First-principles data

[rev-vdW-DF2//r²SCAN+rVV10] bare TiN(100) surface, reaction [C6H6N]* + Mo(C6H6)2 → [C6H6N]Mo(C6H6)* + C6H6 at a full inhibitor layer of aniline (bound by aniline → C6H6N* + ½ H2; 4.5 per nm²), slab cell with a surface area of 1.78 nm² (remark: not checked against measurements; a structure isn't fully relaxed; from a constrained structure, not a true saddle): ΔETS (vs. separated reactants) = 5.36 eV, activation barrier from the adsorbed state = 5.90 eV